Computed values

## hafnon (hafnium orthosilicate), Va(Si)–F(O), charge -3, atom: Hf with 7 O at 1.97 to 2.41 Å and 1 F at 2.21 Å, 2.2 Å from the defect
HSE06 ΔSCF on r²SCAN geometries results
remark: such values missed their lab check, which had only other elements; the frozen core may make Hf's shifts 10 to 20% too large
Hf 4f binding energy shift with respect to the pristine bulk: -1.23 eV